Within LAK on r2SCAN geometries, an O atom (bonded to 1 In, 1 Ga and 1 Zn; to 2 In, 1 Ga and 1 Zn without the defect; 3.11 Å from the defect) at an O vacancy holding one H (charge -1; as H on metal; the missing O was bonded to 2 In, 1 Ga and 1 Zn; nearest metals Zn at 2.0 Å, In at 2.2 Å, In at 2.3 Å, Ga at 2.5 Å and Ga at 3.3 Å) in a-In–Ga–Zn–O with cation ratio In:Ga:Zn = 4:1:1 (remark: such values missed their lab check; a learned potential made the glass; it may ionize in a larger cell; metals trap two of the electrons, and in HSE06 such forms are almost never as stable as charge +1) is found to have an oxygen-17 quadrupolar coupling C_Q of 3.95 MHz. Within rev-vdW-DF2, the band of the symmetric Zr-O stretch of OH bonded to In and Zr (one mode per cell) at the reacting site after the step O-ZrCl3* + H2O → O-ZrCl2(OH)* + HCl (earlier: ZrCl4 binds at O-H and loses Cl as HCl) on amorphous InGaZnO4 with 6.9 OH per nm² (1.2 nm² cell) (remark: one small patch, and a learned potential made the glass; other bonds also changed, which the equation doesn't show; the product may have lower forms) is found to have an average interatomic distance in the bonds that stretch of 2.087 Å. Within r2SCAN on HSE06 geometries, a Mn_{Si} center in sinoite (Si2N2O) (charge -1, spin 2, about C1 symmetry, nucleus: Si with 1 O at 1.62 Å and 3 N at 1.68 to 1.74 Å, 3.01 Å from the atom with the most spin) (remark: the isotropic part lacks core polarization) is found to have a ²⁹Si a_iso of -8.12 MHz and a silicon-29 dipolar hyperfine coupling constant (A∥ − A_iso)/2 of -0.72 MHz. Within r2SCAN, C_{O}–Ti_{Hf} in ordered Hf0.5Zr0.5O2 (space group No. 7) (polar orthorhombic phase, Hf and Zr in alternate (001) planes, charge -2, at a 4-fold site of O, C1 symmetry, atom: the defect's C, with 1 Ti, 2 Zr, 1 Hf and 4 O as neighbours) is found to have a largest wavenumber from the one-atom partial Hessian (rest of the lattice frozen) of 807 1/cm, a second-highest vibrational wavenumber from the single-atom partial Hessian (all other atoms frozen) of 639 1/cm and an Einstein-oscillator wavenumber ν̃_E for one atom vibrating along its axis of smallest force constant in an otherwise rigid lattice of 584 1/cm. A Zn atom (bonded to 5 O; to 4 O without the defect; 2.75 Å from the defect) at interstitial H (charge +1; as a hydroxyl; nearest metals Zn at 2.4 Å, Zn at 2.5 Å, Ga at 2.6 Å, Zn at 2.7 Å and Ga at 3.4 Å) in amorphous Ga-Zn oxide (Ga:Zn = 1:2) was studied in r2SCAN (remark: such values missed their lab check; a learned potential made the glass; includes a lasting rearrangement of the glass), where its ⁶⁷Zn NMR quadrupolar coupling parameter C_Q equals -6.9 MHz and its quadrupole asymmetry parameter η equals 0.34. Within B3LYP-D4/C-PCM, the SiF3-N(CH3)SiH3 cluster model of SiCN in the second intermediate state of silicon–nitrogen bond scission by OH⁻ in water (3 further explicit waters, etchant at 1 mol/L, associative path; at this point: adduct) is found to have a Si–N distance to the leaving group of 2.015 Å, a length of the new Si-O bond of 1.609 Å and a new bond–leaving group bond angle of 94 °. Within HISS, N on O's site in monoclinic ZrO2 (space group P21/c) (on the O site with 3 Zr neighbours at a mean 2.09 Å, net spin 1 μB at charge 0 and 0 μB at charge -1, in a metastable form at charge -1) (remark: one charge is never the lowest (negative U); the host also self-traps holes; such barriers missed their lab check, and real ones can be far lower) is found to have a hole capture barrier Eb (classical, CCD, initial charge state q = -1) of 0.44 eV and an Eb (Marcus), hole capture, q = -1 of 0.43 eV. Within r2SCAN+rVV10, the band of the bend of OH bonded to three La (the higher in wavenumber of 2 such; one mode per cell) at the reacting site before the step O-H* + SiMe3(NMe2) → O-SiMe3* + HNMe2 on hydroxylated (0001) face of La2O3 in the hexagonal phase with an areal density of 10.0 OH per nm² (1.2 nm² surface cell) (remark: not checked against measurements; one of several forms of this termination) is found to have an infrared intensity per cell for polarization perpendicular to the surface of 0.5 km/mol. Within G0W0@ωB97X-D3(BJ)//ωB97X-D3(BJ), gaseous Mo(iPrCp) (name: (isopropylcyclopentadienyl)molybdenum) (remark: not checked against measurements) is found to have an ionisation energy of occupied level 19, counted from the highest, degenerate levels grouped of 16.5 eV, an ionisation energy of occupied level 20, counted from the highest, degenerate levels grouped of 17.3 eV, an ionisation energy of occupied level 21, counted from the highest, degenerate levels grouped of 17.7 eV, an ionisation energy of occupied level 22, counted from the highest, degenerate levels grouped of 19.4 eV, an ionisation energy of occupied level 23, counted from the highest, degenerate levels grouped of 22.0 eV and an ionisation energy of occupied level 24, counted from the highest, degenerate levels grouped of 22.1 eV. Within r2SCAN+rVV10, polar orthorhombic (Pca21) ZrO2 with Y on 12.5% of the cation sites and compensating vacancies on 3.12% of the O sites (clamped to the polar phase's (111) plane at 0% biaxial strain, in its own lowest orientation, one quasi-random Zr28Y4O62 cell) (remark: not checked against measurements) is found to have a shortest edge length of the pseudo-cubic unit cell of 5.106 Å, an intermediate pseudocubic lattice parameter of 5.160 Å and a length of the longest pseudocubic cell edge of 5.280 Å. The etch step F(g) → F (on the site's neighbour Si), with the surface's Si-Si (the named bond) parted (the first reaction of F• near the Si-Si chain bond of (*Si)(*SiH)SiF2; once the site has reacted with 1 HF) on H/Si(110) at a coverage of one H on every top-layer Si atom (cell area 1.25 nm²) was studied in r2SCAN+rVV10 (remark: this method missed its lab check on barriers; another bond may react more easily; no saddle was found; semilocal DFT tends to lower or remove radicals' barriers), where its activation energy Ea referenced to the path's starting point equals 0.00 eV. SiF3I on Co/Si-terminated CoSi2(110) was studied in RPBE//rev-vdW-DF2 (remark: the same calculation in rev-vdW-DF2 missed its lab check), where its E_ads (negative if bound) equals 0.11 eV and its E_form using HF, SiH4, HI and H2 gases as references equals -3.87 eV.